Computed values

| compound | theory | remark | result |
|---|---|---|---|
| Ni3Si/Si(100) interface, with Te segregation | r2SCAN with HSE06 band edges | this method failed its lab check | Ec − EF at the interface 0.22 eV; EF − Ev at the interface 0.90 eV |
| Sb(0001)/CuBS2(103) junction | r2SCAN+rVV10 | this method failed a lab check: work of separation | ideal work of separation 0.41 J/m² |
| RbF(100)/CuInSe2(110) junction | r2SCAN+rVV10 | - | ideal work of separation 0.33 J/m²; shortest interatomic distance across the interface 2.09 Å; interfacial dipole shift -1.62 eV |
| Fm-3m YB12(100) on I4/mmm Sr2ZnN2(001) | r2SCAN+rVV10 | this method failed a lab check: work of separation | ideal work of separation 2.53 J/m² |
| AlxGa1−xN (x = 0.125)/InxGa1−xN (x = 0.125) heterojunction (substrate: GaN(10−10)) | HSE06 + spin-orbit coupling | this method failed a lab check: barrier for holes | VBO (Al0.125Ga0.875N relative to In0.125Ga0.875N) -0.228 eV |
| graphite/1L-MoS2 junction | r2SCAN+rVV10 with HSE06 band edges | this method failed a lab check: a barrier's change between two contacts, against spectra | Ec − EF at the interface 0.356 eV; EF − Ev at the interface 1.721 eV |
| ZrSi2(010)/Lu2WO6(101) stack | r2SCAN+rVV10 with HSE06 band edges | this method failed a lab check: a barrier's change between two metals on one substrate | Ec − EF at the interface 0.37 eV; EF − Ev at the interface 4.37 eV |
| LaCu2/Ga2AsSb(001) interface | r2SCAN with HSE06 band edges | this method failed its lab check | Ec − EF at the interface -0.13 eV; EF − Ev at the interface 0.55 eV |
| Cu(001) on a pseudobrookite-structured Ta3N5(110) substrate | r2SCAN+rVV10 with HSE06 band edges | - | Ec − EF at the interface 0.35 eV |
| Mo2N(001)/Ta4N5(001) junction | r2SCAN+rVV10 | - | ideal work of separation 4.31 J/m²; shortest interatomic distance across the interface 2.09 Å; contact potential difference Φ(Mo2N) − Φ(Ta4N5) 0.85 eV |
| Ga(010) on a rhombohedral oxyfluoride-structured YOF(0001) substrate | r2SCAN+rVV10 | - | metal–substrate distance 2.11 Å |
| ScAs on c-BN(001) | r2SCAN with HSE06 band edges | this method failed its lab check | Ec − EF at the interface 3.08 eV; EF − Ev at the interface 2.70 eV |